HSE06 with 10% exact exchange predicts that CuFeS2 in I-42d (share: 10) has a HSE06 bandgap (10% HF exchange) of 0.57 eV. When it is measured, the band gap is 0.53 eV (chalcopyrite, 298 K).